Relaxed structures from a DFT study of a Si vacancy near the interface of SiO2 on relaxed Si0.5Ge0.5(001)

They can include metastable forms and reference structures, such as a clean host or a free molecule. Learned potentials proposed many of the starting structures, and made any amorphous part.

A periodic cell (Ge47H4O72Si88, net moment 2 μB), relaxed in HSE06:
211
Lattice="11.1006 0 0 0 11.1006 0 0.0499 0.6202 30.3851" pbc="T T T"
O 10.428 5.59 0.159
O 10.932 0.437 0.377
Ge 6.636 1.194 0.538
Ge 1.676 7.369 0.505
O 5.359 9.227 0.454
O 3.529 11.005 0.46
Si 4.69 4.834 0.743
Si 0.955 1.539 0.823
Si 6.61 6.344 0.783
Si 9.926 10.329 0.838
Si 9.516 4.501 0.943
Si 2.702 0.373 1.829
Si 5.846 8.349 1.752
Ge 5.629 2.971 1.931
Si 2.846 5.801 1.91
Ge 0.104 8.616 1.951
Si 8.224 0.207 2.071
Ge 10.985 3.114 2.159
Si 8.194 5.7 2.361
Ge 4.111 1.646 3.297
Ge 4.219 7.235 3.267
Si 6.987 9.784 3.331
Si 1.528 9.952 3.318
Si 1.454 4.49 3.369
Ge 9.728 7.236 3.385
Ge 9.592 1.621 3.473
Si 6.93 4.207 3.566
Ge 5.519 0.13 4.639
Ge 0.023 0.166 4.71
Si 2.785 3.063 4.713
Si 2.845 8.594 4.731
Ge 5.506 5.721 4.753
Ge 0.035 5.847 4.817
Si 8.375 8.571 4.809
Si 8.324 2.97 4.94
Ge 6.901 1.512 6.142
Ge 1.432 1.615 6.073
Ge 6.992 7.109 6.126
Si 4.158 9.927 6.127
Si 4.094 4.394 6.157
Si 9.734 4.399 6.172
Si 9.735 9.934 6.18
Ge 1.447 7.313 6.254
Si 2.787 0.201 7.444
Ge 0.035 2.992 7.508
Ge 5.53 2.991 7.504
Si 2.743 5.743 7.543
Si 8.363 5.731 7.536
Ge 5.566 8.547 7.499
Si 8.297 11.242 7.5
Ge 0.09 8.844 7.797
Ge 9.734 1.497 8.84
Ge 4.133 1.542 8.89
Si 1.426 4.334 8.914
Si 7.016 4.307 8.875
Ge 4.143 7.129 8.892
Ge 9.734 7.159 8.904
Si 6.988 9.868 8.904
Ge 0.07 10.954 10.026
Si 2.782 2.943 10.263
Si 8.383 2.914 10.265
Ge 5.557 5.651 10.267
Ge 11.096 5.666 10.284
Si 8.29 8.471 10.284
Ge 5.57 11.225 10.278
Si 2.804 8.472 10.363
Ge 1.45 1.41 11.542
Si 9.706 9.798 11.587
Ge 7.018 1.537 11.67
Si 4.146 4.286 11.652
Si 9.713 4.262 11.661
Ge 1.449 7.013 11.688
Ge 6.957 7.05 11.678
Si 4.197 9.832 11.668
Ge 0.046 2.879 13.019
Ge 5.613 3.004 13.04
Si 8.329 5.615 13.019
Ge 11.071 8.428 12.985
Si 2.853 11.205 13.003
Si 8.404 11.195 13.011
Si 2.787 5.573 13.085
Ge 5.557 8.455 13.094
Si 1.401 9.833 14.249
Ge 4.259 1.536 14.395
Ge 9.72 1.518 14.446
Ge 9.708 6.955 14.406
Si 7.063 9.802 14.392
Si 1.459 4.22 14.518
Si 6.951 4.4 14.495
Ge 4.077 7.037 14.461
Si 2.626 8.473 15.709
Si 8.339 2.985 15.778
Si 8.396 8.421 15.764
Ge 0.103 11.165 15.753
Ge 5.73 11.204 15.778
Si 2.834 2.809 15.873
Ge 0.062 5.672 15.924
Ge 5.53 5.792 15.947
Ge 3.766 10.205 16.837
Si 10.206 9.363 16.941
Si 2.031 0.798 16.959
Si 7.144 1.527 17.138
Si 0.84 7.698 17.069
Si 4.223 4.213 17.215
Ge 9.834 4.103 17.305
Si 6.964 7.274 17.259
H 10.82 3.029 17.787
O 8.366 0.889 18.061
O 7.658 6.15 18.196
O 3.28 5.034 18.326
O 6.389 8.404 18.314
H 3.965 9.818 18.297
Si 5.496 2.597 18.39
O 9.814 9.82 18.48
O 1.847 0.711 18.619
O 1.054 7.594 18.718
O 4.342 1.502 18.796
Si 8.81 5.405 19.042
Si 8.92 10.968 19.183
Si 2.908 1.515 19.542
O 0.885 5.139 19.509
O 2.26 2.973 19.605
Si 2.377 4.552 19.584
O 9.84 6.543 19.584
O 6.138 3.098 19.789
Si 0.336 6.632 19.803
Si 6.556 9.059 19.787
O 7.599 10.285 19.826
O 9.843 0.64 20.288
O 8.103 4.721 20.337
O 5.111 9.593 20.316
Si 6.66 4.187 20.842
O 5.561 5.368 20.912
O 7.069 7.954 20.87
O 3.171 1.01 21.037
O 2.986 4.997 21
O 3.899 7.413 21.11
O 0.666 7.084 21.312
Si 4.186 5.89 21.561
Si 4.324 8.904 21.562
Si 10.415 11.398 21.772
O 3.031 9.731 22.032
O 9.924 9.887 22.019
O 0.916 11.409 22.019
Si 2.512 11.258 22.228
O 6.807 3.452 22.259
Si 6.834 7.961 22.474
O 5.427 8.734 22.756
O 9.756 1.282 22.859
Si 0.524 6.866 22.902
O 6.811 6.458 23.042
O 4.165 5.762 23.172
O 10.992 5.433 23.283
O 8.007 8.687 23.261
Si 9.543 9.093 23.356
O 10.601 7.919 23.535
O 1.943 7.036 23.637
O 3.038 0.659 23.673
Si 6.499 3.042 23.785
O 5.109 2.249 23.922
Si 9.228 1.965 24.219
O 9.743 3.466 24.229
O 7.62 1.988 24.26
Si 3.192 6.314 24.345
Si 10.067 4.989 24.531
Si 7.119 5.913 24.537
Si 3.997 1.417 24.739
O 6.517 4.411 24.668
O 8.718 5.858 24.683
O 9.606 9.982 24.664
O 2.751 5.065 25.248
O 3.94 7.398 25.272
O 3.097 2.489 25.533
O 9.753 1.249 25.569
O 6.499 6.962 25.611
O 4.662 11.526 25.848
O 10.852 5.132 25.926
Si 10.132 10.82 25.893
O 0.636 10.667 26.045
Si 3.147 3.905 26.285
Si 5.161 7.577 26.317
O 5.22 9.134 26.762
O 4.575 4.178 26.984
Si 4.477 10.534 27.129
O 9.449 10.254 27.247
O 2.886 10.317 27.336
Si 1.417 10.936 27.44
O 2.112 3.883 27.497
Si 10.582 5.068 27.508
O 1.345 1.411 27.722
O 4.925 6.699 27.654
O 9.081 5.576 27.855
O 10.775 3.545 28.066
Si 5.128 5.164 28.134
O 0.544 6.073 28.214
Si 1.146 2.892 28.298
O 6.677 4.739 28.302
Si 10.137 9.726 28.61
O 0.598 10.191 28.619
O 5.006 11.139 28.555
O 10.185 8.133 28.778
Si 7.952 5.427 29
Si 0.147 7.077 29.423
O 4.386 5.029 29.564
H 7.415 2.33 29.688
O 7.422 6.823 29.676
O 9.322 10.37 29.839
O 1.544 2.892 29.855
O 8.568 4.48 30.18
Si 5.04 11.289 30.194
H 2.754 8.986 30.358

A periodic cell (Ge47H4O72Si88), relaxed in HSE06:
211
Lattice="11.1006 0 0 0 11.1006 0 0.0499 0.6202 30.3851" pbc="T T T"
O 10.411 5.587 0.134
O 10.933 0.385 0.372
O 5.358 9.207 0.445
O 3.527 10.985 0.443
Ge 6.635 1.165 0.524
Ge 1.682 7.326 0.495
Si 4.699 4.792 0.713
Si 6.616 6.311 0.745
Si 0.95 1.495 0.808
Si 9.92 10.284 0.836
Si 9.517 4.481 0.911
Si 5.874 8.311 1.717
Si 2.705 0.342 1.817
Ge 5.635 2.94 1.923
Si 2.856 5.739 1.883
Ge 0.103 8.57 1.938
Si 8.21 0.175 2.06
Ge 10.978 3.085 2.117
Si 8.184 5.66 2.338
Ge 4.269 7.164 3.208
Ge 4.123 1.607 3.293
Si 1.465 4.409 3.34
Si 6.987 9.745 3.331
Si 1.539 9.911 3.285
Ge 9.567 1.62 3.431
Ge 9.724 7.188 3.364
Si 6.937 4.17 3.561
Ge 0.012 0.17 4.623
Si 2.895 8.516 4.634
Ge 5.52 0.094 4.656
Si 2.795 3.005 4.722
Ge 0.025 5.749 4.752
Ge 5.523 5.677 4.756
Si 8.39 8.533 4.799
Si 8.319 2.941 4.951
Ge 1.411 1.551 6.056
Ge 7.002 7.081 6.134
Ge 1.508 7.18 6.082
Si 4.126 9.857 6.093
Si 9.78 9.932 6.11
Ge 6.934 1.456 6.172
Si 4.119 4.339 6.164
Si 9.739 4.361 6.186
Si 2.495 10.967 7.405
Ge 0.049 2.947 7.521
Ge 5.479 2.878 7.528
Si 2.763 5.716 7.523
Ge 5.56 8.533 7.497
Ge 0.403 8.902 7.474
Si 8.377 11.199 7.527
Si 8.421 5.759 7.554
Ge 3.958 1.371 8.854
Ge 9.832 1.423 8.913
Si 1.432 4.327 8.906
Si 6.995 4.301 8.869
Ge 4.042 7.216 8.901
Ge 9.888 7.288 8.853
Si 6.993 9.863 8.897
Si 2.772 2.926 10.263
Si 8.396 2.909 10.271
Ge 0.017 5.701 10.266
Ge 5.527 5.706 10.263
Si 8.366 8.527 10.261
Ge 0.237 10.998 10.319
Ge 5.54 11.216 10.26
Si 2.637 8.637 10.37
Si 4.14 4.301 11.636
Ge 6.985 7.097 11.639
Ge 1.452 1.545 11.706
Ge 6.987 1.554 11.658
Si 9.703 4.308 11.652
Ge 1.431 7.052 11.706
Si 4.159 9.87 11.682
Si 9.699 9.854 11.665
Ge 5.602 3.03 13.042
Si 8.316 5.651 13.015
Ge 11.046 8.442 13.031
Si 8.36 11.233 13.046
Ge 0.021 2.989 13.096
Si 2.786 5.602 13.084
Ge 5.551 8.479 13.072
Si 2.869 11.263 13.066
Si 1.395 9.864 14.264
Ge 4.273 1.578 14.444
Ge 9.688 6.968 14.435
Si 7.029 9.83 14.409
Ge 9.691 1.569 14.461
Si 6.941 4.43 14.494
Ge 4.081 7.062 14.459
Si 1.451 4.292 14.564
Si 2.622 8.5 15.719
Si 8.317 3.023 15.8
Si 8.377 8.449 15.772
Ge 0.084 11.204 15.753
Ge 5.719 11.225 15.817
Si 2.824 2.852 15.897
Ge 0.048 5.715 15.967
Ge 5.523 5.816 15.955
Si 10.191 9.401 16.94
Ge 3.744 10.236 16.858
Si 2.01 0.833 16.965
Si 0.827 7.741 17.085
Si 7.132 1.552 17.157
Si 4.218 4.245 17.239
Ge 9.822 4.131 17.329
Si 6.954 7.3 17.269
H 10.801 3.05 17.809
O 8.358 0.927 18.083
O 7.652 6.182 18.21
O 6.37 8.429 18.319
H 3.931 9.853 18.321
Si 5.483 2.618 18.405
O 3.282 5.067 18.356
O 9.796 9.846 18.481
O 1.822 0.742 18.625
O 1.035 7.643 18.734
O 4.319 1.532 18.806
Si 8.8 5.435 19.06
Si 8.907 10.991 19.193
Si 2.885 1.541 19.549
O 0.879 5.179 19.513
O 2.238 3 19.614
Si 2.365 4.579 19.6
O 9.829 6.572 19.606
O 6.139 3.103 19.804
Si 0.326 6.669 19.814
Si 6.545 9.078 19.792
O 7.587 10.305 19.833
O 9.836 0.652 20.298
O 5.102 9.609 20.327
O 8.091 4.746 20.351
Si 6.655 4.194 20.855
O 5.545 5.365 20.924
O 7.057 7.966 20.869
O 3.149 1.023 21.04
O 2.965 5.007 21.025
O 3.892 7.418 21.105
O 0.664 7.117 21.323
Si 4.174 5.899 21.571
Si 4.313 8.907 21.563
Si 10.405 11.396 21.779
O 3.017 9.732 22.026
O 9.916 9.883 22.017
O 0.905 11.409 22.033
Si 2.501 11.259 22.227
O 6.814 3.452 22.268
Si 6.824 7.962 22.473
O 5.413 8.727 22.761
O 9.74 1.274 22.866
Si 0.515 6.88 22.909
O 6.816 6.456 23.034
O 4.161 5.783 23.182
O 10.983 5.441 23.265
O 7.993 8.693 23.262
Si 9.529 9.097 23.358
O 10.587 7.924 23.55
O 3.04 0.648 23.67
O 1.93 7.043 23.652
Si 6.498 3.041 23.791
O 5.108 2.246 23.921
Si 9.226 1.965 24.225
O 9.745 3.464 24.215
O 7.618 1.991 24.279
Si 3.18 6.316 24.355
Si 10.067 4.987 24.517
Si 7.119 5.911 24.531
Si 3.997 1.408 24.735
O 6.512 4.413 24.668
O 8.718 5.852 24.684
O 9.583 9.997 24.658
O 2.738 5.054 25.24
O 3.926 7.39 25.295
O 3.089 2.478 25.521
O 9.762 1.255 25.574
O 6.497 6.963 25.6
O 4.662 11.517 25.842
O 10.868 5.123 25.904
Si 10.128 10.82 25.89
O 0.63 10.645 26.033
Si 3.146 3.894 26.272
Si 5.163 7.565 26.321
O 5.227 9.123 26.763
O 4.585 4.167 26.948
Si 4.476 10.52 27.119
O 9.446 10.254 27.243
O 2.886 10.292 27.318
Si 1.418 10.916 27.423
O 2.131 3.866 27.5
Si 10.596 5.046 27.484
O 1.357 1.393 27.693
O 4.944 6.679 27.656
O 9.094 5.552 27.826
O 10.786 3.521 28.037
Si 5.145 5.135 28.108
O 0.555 6.045 28.201
Si 1.155 2.868 28.28
O 6.693 4.704 28.265
O 5.002 11.125 28.545
Si 10.14 9.711 28.597
O 0.599 10.184 28.61
O 10.202 8.115 28.74
Si 7.965 5.392 28.967
Si 0.152 7.057 29.4
O 4.406 4.972 29.538
O 7.436 6.786 29.644
H 7.419 2.302 29.679
O 1.537 2.85 29.84
O 9.318 10.328 29.835
O 8.581 4.446 30.147
Si 5.039 11.268 30.183
H 2.764 8.945 30.361

A periodic cell (Ge47H4O72Si88, charge -1, net moment 1 μB), relaxed in HSE06:
211
Lattice="11.1006 0 0 0 11.1006 0 0.0499 0.6202 30.3851" pbc="T T T"
O 10.405 5.569 0.132
O 10.947 0.367 0.355
O 5.361 9.188 0.421
Ge 6.64 1.162 0.538
Ge 1.677 7.326 0.518
O 3.532 10.972 0.458
Si 4.698 4.795 0.73
Si 0.957 1.48 0.811
Si 6.616 6.309 0.766
Si 9.928 10.278 0.841
Si 9.516 4.463 0.924
Si 5.856 8.313 1.723
Si 2.707 0.334 1.836
Ge 5.628 2.937 1.934
Si 2.854 5.743 1.901
Ge 0.099 8.569 1.963
Si 8.224 0.169 2.066
Ge 10.982 3.061 2.118
Si 8.189 5.651 2.346
Ge 4.247 7.185 3.235
Ge 4.124 1.604 3.31
Si 1.46 4.4 3.337
Si 6.98 9.742 3.319
Si 1.537 9.909 3.314
Ge 9.719 7.176 3.382
Ge 9.59 1.593 3.458
Si 6.934 4.167 3.572
Ge 0.018 0.14 4.686
Si 2.788 3.008 4.729
Si 2.869 8.524 4.692
Ge 5.529 11.186 4.659
Ge 0.038 5.739 4.756
Ge 5.515 5.684 4.758
Si 8.372 8.536 4.796
Si 8.327 2.928 4.949
Ge 1.444 1.545 6.086
Ge 6.991 7.082 6.138
Ge 1.434 7.198 6.124
Si 4.128 9.897 6.116
Si 9.775 9.859 6.145
Ge 6.941 1.456 6.179
Si 4.111 4.354 6.169
Si 9.736 4.353 6.184
Ge 0.057 2.947 7.521
Ge 5.512 2.92 7.527
Si 2.74 5.734 7.519
Ge 5.554 8.546 7.498
Si 2.593 11.06 7.494
Si 8.383 11.181 7.523
Si 8.395 5.735 7.552
Ge 0.343 8.867 7.619
Ge 4.029 1.446 8.842
Ge 9.832 7.243 8.816
Ge 9.857 1.398 8.905
Si 1.431 4.335 8.913
Si 7.001 4.309 8.866
Ge 4.01 7.25 8.897
Si 6.993 9.866 8.906
Ge 5.516 5.729 10.249
Si 2.79 2.944 10.262
Si 8.416 2.901 10.261
Ge 11.096 5.707 10.255
Si 8.362 8.509 10.253
Si 2.585 8.719 10.346
Ge 0.309 10.944 10.29
Ge 5.55 11.239 10.26
Si 4.142 4.323 11.634
Ge 6.977 7.104 11.64
Si 9.717 9.846 11.636
Ge 1.464 1.542 11.687
Ge 7.004 1.558 11.656
Si 9.71 4.306 11.65
Ge 1.425 7.075 11.676
Si 4.155 9.888 11.672
Ge 5.61 3.042 13.03
Si 8.316 5.653 13.007
Ge 11.047 8.445 13.025
Si 8.382 11.231 13.027
Ge 0.034 2.989 13.082
Si 2.781 5.628 13.067
Ge 5.547 8.494 13.062
Si 2.875 11.277 13.065
Si 1.397 9.872 14.258
Ge 4.281 1.593 14.438
Ge 9.705 1.57 14.449
Ge 9.688 6.973 14.429
Si 7.039 9.838 14.394
Si 1.456 4.305 14.548
Si 6.944 4.436 14.489
Ge 4.077 7.08 14.451
Si 2.622 8.511 15.718
Si 8.323 3.023 15.788
Si 8.38 8.456 15.767
Ge 0.088 11.211 15.751
Ge 5.731 11.235 15.805
Si 2.828 2.867 15.89
Ge 5.522 5.828 15.944
Ge 0.053 5.723 15.959
Ge 3.752 10.249 16.847
Si 10.195 9.406 16.937
Si 2.016 0.843 16.957
Si 7.138 1.558 17.15
Si 0.828 7.748 17.083
Si 4.22 4.257 17.231
Ge 9.824 4.136 17.316
Si 6.955 7.307 17.259
H 10.795 3.058 17.82
O 8.356 0.937 18.094
O 7.651 6.194 18.212
O 6.37 8.434 18.317
H 3.938 9.87 18.312
Si 5.488 2.63 18.391
O 3.291 5.07 18.366
O 9.8 9.852 18.482
O 1.829 0.75 18.622
O 1.037 7.645 18.738
O 4.327 1.543 18.802
Si 8.802 5.438 19.048
Si 8.91 10.995 19.191
Si 2.894 1.545 19.543
O 0.884 5.179 19.519
O 2.243 3.002 19.629
Si 2.37 4.581 19.604
O 9.831 6.572 19.608
O 6.137 3.111 19.799
Si 0.327 6.669 19.811
Si 6.549 9.08 19.788
O 7.594 10.304 19.839
O 9.838 0.655 20.303
O 8.093 4.752 20.346
O 5.108 9.614 20.331
Si 6.659 4.199 20.848
O 5.548 5.37 20.93
O 7.056 7.965 20.866
O 3.162 1.021 21.034
O 2.966 5.011 21.032
O 3.894 7.422 21.109
O 0.661 7.114 21.326
Si 4.176 5.902 21.574
Si 4.319 8.911 21.564
Si 10.414 11.401 21.779
O 3.024 9.736 22.031
O 9.932 9.887 22.022
O 0.914 11.418 22.029
Si 2.511 11.265 22.224
O 6.821 3.456 22.262
Si 6.828 7.963 22.469
O 5.418 8.728 22.762
O 9.753 1.278 22.871
Si 0.517 6.878 22.911
O 6.823 6.459 23.035
O 4.165 5.788 23.186
O 10.988 5.44 23.278
O 7.998 8.696 23.251
Si 9.534 9.098 23.358
O 10.588 7.923 23.554
O 3.047 0.657 23.668
O 1.933 7.047 23.653
Si 6.505 3.045 23.785
O 5.117 2.247 23.915
Si 9.232 1.965 24.23
O 9.753 3.463 24.228
O 7.624 1.995 24.273
Si 3.183 6.322 24.359
Si 10.072 4.988 24.53
Si 7.122 5.914 24.533
Si 4.005 1.415 24.734
O 6.515 4.415 24.664
O 8.72 5.852 24.688
O 9.577 9.995 24.66
O 2.738 5.062 25.245
O 3.929 7.397 25.296
O 3.1 2.49 25.515
O 9.759 1.249 25.579
O 6.497 6.967 25.598
O 4.668 11.525 25.842
O 10.867 5.127 25.917
Si 10.127 10.813 25.895
O 0.63 10.639 26.025
Si 3.15 3.901 26.277
Si 5.166 7.572 26.324
O 5.233 9.131 26.758
O 4.586 4.181 26.953
Si 4.48 10.528 27.123
O 9.45 10.242 27.246
O 2.888 10.294 27.303
Si 1.419 10.913 27.416
O 2.13 3.861 27.499
Si 10.597 5.046 27.501
O 1.353 1.391 27.675
O 4.946 6.689 27.657
O 9.094 5.549 27.836
O 10.789 3.517 28.042
Si 5.146 5.145 28.121
O 0.561 6.041 28.212
Si 1.158 2.861 28.284
O 6.694 4.713 28.264
O 4.997 11.134 28.547
Si 10.147 9.7 28.603
O 0.605 10.177 28.6
O 10.21 8.105 28.739
Si 7.965 5.394 28.982
Si 0.158 7.051 29.418
O 4.405 4.985 29.544
H 7.405 2.292 29.677
O 7.431 6.786 29.655
O 1.552 2.828 29.836
O 9.326 10.319 29.836
O 8.576 4.437 30.152
Si 5.043 11.263 30.194
H 2.75 8.941 30.357

A periodic cell (Ge47H4O72Si88, charge -1, net moment 3 μB), relaxed in HSE06:
211
Lattice="11.1006 0 0 0 11.1006 0 0.0499 0.6202 30.3851" pbc="T T T"
O 10.433 5.556 0.145
O 10.944 0.392 0.361
O 5.373 9.199 0.445
Ge 6.643 1.17 0.548
Ge 1.686 7.337 0.523
O 3.533 10.973 0.46
Si 4.704 4.808 0.744
Si 0.96 1.497 0.819
Si 6.622 6.319 0.784
Si 9.932 10.295 0.843
Si 9.524 4.469 0.94
Si 5.861 8.322 1.749
Si 2.708 0.341 1.835
Ge 5.632 2.945 1.943
Si 2.86 5.761 1.916
Ge 0.109 8.586 1.962
Si 8.231 0.177 2.077
Ge 10.988 3.069 2.145
Si 8.204 5.67 2.359
Ge 4.12 1.606 3.309
Ge 4.242 7.205 3.26
Si 6.996 9.752 3.34
Si 1.54 9.921 3.325
Si 1.463 4.425 3.357
Ge 9.737 7.201 3.392
Ge 9.6 1.59 3.481
Si 6.942 4.18 3.573
Ge 0.03 0.136 4.718
Si 2.788 3.013 4.729
Si 2.86 8.547 4.723
Ge 5.526 11.193 4.66
Ge 5.522 5.694 4.76
Ge 0.049 5.777 4.784
Si 8.4 8.554 4.82
Si 8.331 2.939 4.951
Ge 1.434 1.57 6.107
Ge 7.008 7.093 6.129
Si 4.144 9.898 6.141
Ge 6.927 1.468 6.164
Si 4.114 4.351 6.157
Si 9.741 4.374 6.178
Ge 1.45 7.228 6.19
Si 9.784 9.886 6.206
Ge 0.033 2.972 7.525
Ge 5.536 2.95 7.516
Si 2.76 5.712 7.52
Si 8.381 5.726 7.546
Ge 5.578 8.533 7.499
Si 2.72 11.196 7.503
Si 8.35 11.217 7.523
Ge 0.247 8.798 7.743
Ge 4.097 1.512 8.885
Ge 9.737 1.508 8.899
Si 1.431 4.333 8.912
Si 7.008 4.313 8.878
Ge 4.14 7.12 8.883
Ge 9.776 7.189 8.867
Si 6.994 9.868 8.904
Ge 0.141 11.056 10.104
Si 8.37 2.942 10.264
Si 2.782 2.954 10.275
Ge 5.562 5.673 10.258
Ge 11.095 5.682 10.273
Si 2.762 8.514 10.265
Si 8.337 8.506 10.271
Ge 5.566 11.232 10.274
Ge 1.421 1.502 11.614
Si 4.145 4.315 11.645
Si 4.154 9.847 11.632
Si 9.715 9.878 11.587
Ge 7.006 1.559 11.668
Si 9.703 4.295 11.663
Ge 1.448 7.057 11.654
Ge 6.968 7.092 11.655
Ge 5.602 3.028 13.036
Si 8.32 5.653 13.013
Ge 11.067 8.47 12.961
Si 2.842 11.239 12.999
Si 8.385 11.218 13.02
Ge 0.04 2.959 13.06
Si 2.775 5.614 13.068
Ge 5.54 8.492 13.063
Si 1.394 9.862 14.244
Ge 4.252 1.559 14.396
Ge 9.706 1.557 14.44
Ge 9.709 6.995 14.391
Ge 4.072 7.071 14.445
Si 7.039 9.831 14.389
Si 1.451 4.282 14.535
Si 6.942 4.428 14.487
Si 2.617 8.501 15.707
Ge 0.088 11.2 15.743
Si 8.323 3.012 15.777
Si 8.386 8.452 15.753
Ge 5.718 11.227 15.785
Si 2.822 2.842 15.869
Ge 0.054 5.722 15.932
Ge 5.52 5.821 15.937
Ge 3.749 10.236 16.837
Si 10.194 9.399 16.932
Si 2.014 0.829 16.953
Si 7.133 1.55 17.137
Si 0.827 7.737 17.074
Si 4.218 4.238 17.209
Si 6.959 7.3 17.248
Ge 9.822 4.139 17.294
H 10.806 3.068 17.791
O 8.348 0.925 18.084
O 7.651 6.189 18.207
O 3.283 5.049 18.341
O 6.379 8.431 18.308
H 3.937 9.851 18.3
Si 5.485 2.62 18.381
O 9.8 9.848 18.477
O 1.829 0.737 18.619
O 1.038 7.631 18.729
O 4.327 1.53 18.798
Si 8.802 5.429 19.037
Si 8.908 10.99 19.185
Si 2.894 1.534 19.538
O 0.881 5.163 19.505
O 2.242 2.99 19.624
Si 2.369 4.568 19.586
O 9.831 6.561 19.603
O 6.125 3.112 19.79
Si 0.328 6.653 19.802
Si 6.549 9.076 19.78
O 7.594 10.299 19.839
O 9.834 0.651 20.3
O 8.092 4.74 20.334
O 5.106 9.608 20.32
Si 6.655 4.197 20.837
O 5.552 5.375 20.924
O 7.054 7.962 20.862
O 3.161 1.017 21.032
O 2.971 5.008 21.01
O 3.888 7.422 21.101
O 0.667 7.089 21.319
Si 4.174 5.901 21.561
Si 4.315 8.91 21.556
Si 10.411 11.398 21.776
O 3.021 9.735 22.027
O 9.94 9.88 22.018
O 0.912 11.423 22.03
Si 2.509 11.264 22.223
O 6.813 3.455 22.254
Si 6.825 7.967 22.464
O 5.413 8.729 22.755
O 9.743 1.267 22.872
Si 0.513 6.857 22.903
O 6.823 6.465 23.035
O 4.157 5.784 23.173
O 7.992 8.711 23.246
O 10.99 5.417 23.278
Si 9.535 9.088 23.349
O 10.569 7.893 23.531
O 3.044 0.654 23.67
O 1.923 7.036 23.656
Si 6.497 3.046 23.776
O 5.111 2.245 23.912
Si 9.225 1.954 24.232
O 9.764 3.447 24.247
O 7.618 2 24.268
Si 3.183 6.317 24.352
Si 10.072 4.977 24.534
Si 7.118 5.913 24.529
Si 4.004 1.411 24.736
O 6.502 4.416 24.656
O 8.716 5.835 24.683
O 9.604 9.968 24.662
O 2.753 5.057 25.246
O 3.931 7.396 25.285
O 3.104 2.485 25.526
O 9.736 1.227 25.581
O 6.498 6.965 25.599
O 4.672 11.523 25.845
O 10.862 5.135 25.922
Si 10.129 10.799 25.896
O 0.634 10.651 26.035
Si 3.155 3.898 26.284
Si 5.163 7.571 26.319
O 5.227 9.129 26.758
O 4.587 4.174 26.972
Si 4.483 10.529 27.128
O 9.453 10.223 27.247
O 2.89 10.307 27.314
Si 1.419 10.922 27.428
O 2.127 3.866 27.499
Si 10.596 5.059 27.507
O 1.347 1.399 27.697
O 4.939 6.689 27.653
O 9.094 5.563 27.85
O 10.788 3.531 28.051
Si 5.145 5.151 28.131
O 0.563 6.056 28.211
Si 1.155 2.873 28.294
O 6.695 4.725 28.28
Si 10.147 9.701 28.613
O 0.606 10.176 28.606
O 5.006 11.127 28.554
O 10.206 8.109 28.773
Si 7.965 5.408 28.996
Si 0.166 7.054 29.43
O 4.407 5.004 29.558
H 7.412 2.301 29.69
O 7.432 6.801 29.67
O 1.552 2.853 29.846
O 9.328 10.339 29.838
O 8.577 4.452 30.168
Si 5.048 11.266 30.202
H 2.76 8.948 30.357
